DFT results

We ran r2SCAN+rVV10 on atomic N adsorbed on bare IrO2(110) (coverage 0.83 per nm²) (remark: the thin slab distorts; at best metastable, as a reacted form is lower in r2SCAN+rVV10; a bond of the surface opens) and found that its shortest bond from adsorbate N to surface Ir is 1.88 Å and its shortest bond from adsorbate N to surface O is 1.24 Å.